Simulation summary

formula  system  method  remark  −log Ka at 25 °C
dissociation of aqueous [Sc(C6H5O7)(H2O)4] into H⁺ and [Sc(C6H5O7)(OH)(H2O)3]⁻  ligand, in any protonation state: citrate  LC-ωPBE-D3(BJ)/SMD//B3LYP-D4 with no outer waters and a literature proton hydration energy  the same calculation in ωB97M-V/SMD missed its lab check; the method's mean absolute error on like measurements is 4.1 log units  10.3